HSE06 on r2SCAN+rVV10 geometries run on rock salt-type Al0.75Sc0.25N:Mg,Ti (8.33% Mg, 8.33% Ti, relative to all cations), zero stress, one Al28Sc12Ti4Mg4N48 special quasirandom structure (SQS) (remark: the same calculation in r2SCAN+rVV10 missed its lab check) finished: E − Ewz = 66.8 meV per formula unit
DFT-LDA run on zincblende GaN with 4.17% Cr cation substitution, zero stress, one Ga46Cr2N48 special quasirandom structure (SQS) (remark: not checked against measurements) finished: E − Ewz = 7.6 meV per formula unit
DFT (PBEsol) run on zinc blende Zn0.67Mg0.33O with Ca on 8.33% of the cation sites, stress-free, one quasi-random Zn28Mg16Ca4O48 cell (remark: not checked against measurements) finished: E − Ewz = 27.5 meV per formula unit
DFT-LDA run on zinc blende Al0.75Sc0.25N with C on 4.17% of the anion sites and O on 4.17% of the anion sites, zero stress, one Al36Sc12C2N44O2 special quasirandom structure (SQS) (remark: not checked against measurements) finished: E − Ewz = 112.8 meV per formula unit
HSE06 on r2SCAN+rVV10 geometries run on rock salt-type AlN:Li,Ta (16.7% Li, 16.7% Ta, relative to all cations), zero stress, one Al32Li8Ta8N48 special quasirandom structure (SQS) (remark: the same calculation in r2SCAN+rVV10 missed its lab check) finished: E − Ewz = -15.8 meV per formula unit
HSE06 on r2SCAN+rVV10 geometries run on layered hexagonal (held flat) AlN with Si on 8.33% of the cation sites and C on 8.33% of the anion sites, stress-free, one quasi-random Al44Si4C4N44 cell (remark: not checked against measurements) finished: E − Ewz = 270.3 meV per formula unit
DFT-LDA run on zincblende ZnS with 50% Cd cation substitution, zero stress, one Zn24Cd24S48 special quasirandom structure (SQS) (remark: not checked against measurements) finished: E − Ewz = -5.3 meV per formula unit
DFT (PBEsol) run on rock salt-type GaN:Be,Sn (8.33% Be, 8.33% Sn, relative to all cations), zero stress, one Ga40Be4Sn4N48 special quasirandom structure (SQS) (remark: the same calculation in r2SCAN+rVV10 missed its lab check) finished: E − Ewz = 772.0 meV per formula unit
DFT-LDA run on zinc blende AlN with Y on 16.7% of the cation sites, stress-free, one quasi-random Al40Y8N48 cell (remark: not checked against measurements) finished: E − Ewz = 43.4 meV per formula unit
r2SCAN meta-GGA run on layered hexagonal GaN alloyed with Be and Ti (12.5% and 12.5% of the cation sublattice, respectively), flat layers imposed, zero stress, one Ga36Be6Ti6N48 special quasirandom structure (SQS) (remark: not checked against measurements) finished: E − Ewz = 342.3 meV per formula unit
r2SCAN meta-GGA run on Li-Si codoped zincblende AlN with 12.5% and 25% of the cations replaced, respectively, zero stress, one Al30Si12Li6N48 special quasirandom structure (SQS) (remark: not checked against measurements) finished: E − Ewz = 80.7 meV per formula unit
DFT (PBEsol) run on Zn0.67Mg0.33O in the flat-layer P6_3/mmc-type hexagonal structure (planarity imposed), cation sites 4.17% occupied by Hf and 4.17% vacant for charge neutrality, zero stress, one Zn28Mg16Hf2O48 special quasirandom structure (SQS) (remark: not checked against measurements) finished: E − Ewz = 22.0 meV per formula unit
HSE06 on r2SCAN+rVV10 geometries run on layered hexagonal AlN alloyed with Sr and Hf (12.5% and 12.5% of the cation sublattice, respectively), flat layers imposed, zero stress, one Al36Sr6Hf6N48 special quasirandom structure (SQS) (remark: not checked against measurements) finished: E − Ewz = 198.8 meV per formula unit
r2SCAN+rVV10 run on rock salt ZnO with Y on 12.5% of the cation sites and compensating vacancies on 6.25% of the cation sites, stress-free, one quasi-random Zn39Y6O48 cell (remark: this method missed its lab check) finished: E − Ewz = 44.8 meV per formula unit
r2SCAN meta-GGA run on Zn0.67Mg0.33O in the flat-layer P6_3/mmc-type hexagonal structure (planarity imposed), cation sites 4.17% occupied by Ga and 2.08% vacant for charge neutrality, zero stress, one Zn29Mg16Ga2O48 special quasirandom structure (SQS) (remark: not checked against measurements) finished: E − Ewz = 36.9 meV per formula unit
r2SCAN+rVV10 run on rock salt-type AlN:Ga,Lu (16.7% Ga, 16.7% Lu, relative to all cations), zero stress, one Al32Ga8Lu8N48 special quasirandom structure (SQS) (remark: this method missed its lab check) finished: E − Ewz = 362.3 meV per formula unit
r2SCAN+rVV10 run on rock salt-type AlN:Be,Si (25% Be, 25% Si, relative to all cations), zero stress, one Al24Be12Si12N48 special quasirandom structure (SQS) (remark: this method missed its lab check) finished: E − Ewz = 552.7 meV per formula unit
DFT-LDA run on Ga-Y codoped zincblende AlN with 4.17% and 4.17% of the cations replaced, respectively, zero stress, one Al44Ga2Y2N48 special quasirandom structure (SQS) (remark: not checked against measurements) finished: E − Ewz = 48.1 meV per formula unit
r2SCAN meta-GGA run on cubic (zinc blende) AlN with 18.8 cation% substitutional Mg and compensating N vacancies (6.25% of N sites), zero stress, one Al39Mg9N45 special quasirandom structure (SQS) (remark: not checked against measurements) finished: E − Ewz = 105.8 meV per formula unit
DFT (PBEsol) run on rock salt GaN with Ca on 4.17% of the cation sites and Sn on 4.17% of the cation sites, stress-free, one quasi-random Ga44Ca2Sn2N48 cell (remark: the same calculation in r2SCAN+rVV10 missed its lab check) finished: E − Ewz = 750.2 meV per formula unit
HSE06 on r2SCAN+rVV10 geometries run on Sr-Sn codoped zincblende AlN with 8.33% and 8.33% of the cations replaced, respectively, zero stress, one Al40Sr4Sn4N48 special quasirandom structure (SQS) (remark: not checked against measurements) finished: E − Ewz = 34.5 meV per formula unit
r2SCAN meta-GGA run on zinc blende ZnO with Ga on 12.5% of the cation sites and compensating vacancies on 6.25% of the cation sites, stress-free, one quasi-random Zn39Ga6O48 cell (remark: not checked against measurements) finished: E − Ewz = 26.3 meV per formula unit
r2SCAN+rVV10 run on Sr-Ge codoped zincblende GaN with 4.17% and 4.17% of the cations replaced, respectively, zero stress, one Ga44Sr2Ge2N48 special quasirandom structure (SQS) (remark: not checked against measurements) finished: E − Ewz = 32.4 meV per formula unit
HSE06 on r2SCAN+rVV10 geometries run on rock salt ZnO with Sc on 12.5% of the cation sites and compensating vacancies on 6.25% of the cation sites, stress-free, one quasi-random Zn39Sc6O48 cell (remark: the same calculation in r2SCAN+rVV10 missed its lab check) finished: E − Ewz = 107.7 meV per formula unit